First-principles data

1. In6GaPAs6 (space group P1), neutral In vacancy (site 4 of 6), 42-atom cell: PBEsol (remark: doubtful: it relaxed to a cell whose proportions differ from the given one's by over 8%) theoretical gap between filled and empty levels 0.000 eV
2. Hf₄ZrS₉Se (space group P3m1), neutral Hfᵢ defect, 60-atom cell: r2SCAN (remark: doubtful) net spin moment of the cell 0.001 μB